Q: What does PBEsol give for Al₃Ni₆TlY₂ (C2/m, #12)?
A: The density of states within about 0.4 eV of the Fermi level is 0.759 states/eV per atom and the energy of mixing from YNi3Al2 and YNi3Tl2 in the Cmmm structure is -0.026 meV/atom.

Task: estimate the PBEsol result for the neutral silicon vacancy (V_Si) in orthorhombic NiSiTi (24-atom cell).
Answer: density of states within about 0.4 eV of the Fermi level 0.694 states/eV per atom

Q: What does HSE06 give for BIr₆Ti₂ (Fm3̄m, #225)?
A: The density of states within about 0.4 eV of the Fermi level is 0.280 states/eV per atom.

Task: estimate the r²SCAN-L result for IrLaO₇Y₂ (Cmcm, #63).
Answer: density of states within about 0.4 eV of the Fermi level 0.276 states/eV per atom, spin polarisation near the Fermi level -46.80 % and largest spin moment on one atom 1.100 μB